Simulation summary

Task: estimate the r2SCAN+rVV10 result for the (001) surface of SrBi4S7 (space group Cm).
Answer: surface energy σ 0.29 J/m^2

Task: estimate the r2SCAN result for Al1 Ge1 Te1 (space group R-3m, #166).
Answer: heat of formation -0.35 eV/atom

Q: What does r2SCAN give for Al8 Mn4 Sc1 (space group I4/mmm, #139)?
A: The heat of formation is -0.34 eV/atom.

Q: What does PBE0 give for Al2 Ca3 O6 (space group R-3, #148)?
A: The net spin moment is 0.00 μ_B/atom.